DFT results

[HSE12] CaZnGa3 [I-4m2]: theoretical energy band gap = 0.0 eV
[OFR2] Ba2Cd [No. 139]: density of states within about 0.2 eV of the Fermi energy = 1.046 states/eV per atom, ⟨v_F⟩ = 4.051 10⁵ m/s
[PET-OMat-S (machine-learned potential)] Ba6PtNi [No. 163]: heat of formation = -0.2 eV/atom
[PBEsol] Co2AlGa3 [Pn-3m]: heat of formation = -0.2 eV/atom
[r2SCAN+rVV10] PbO (100) [No. 19], slab thickness = 7.9 Å: theoretical energy band gap = 1.6 eV [measured: bulk PbO (phase not stated): band gap 2.8 eV]
[r2SCAN] Hf2Ta3Mo3C8 [No. 1], neutral Ta vacancy (site 3 of 3), supercell size: 32 atoms: average outward relaxation of the first-neighbor shell around the defect = 0.035 Å
[LDA+U+SOC] InGaZnO4 [No. 160], Er-for-In substitution, site fraction 1/4 (remark: doubtful): total spin moment per cell = 2.85 μ_B, max. atomic spin moment m_s = 2.813 μ_B, magnitude of the largest atomic orbital magnetic moment = 4.802 μ_B
[SOGGA] La5In3 [I4/mcm], (101) surface, 13.8 Å film: density of states within about 0.2 eV of the Fermi energy = 1.253 states/eV per atom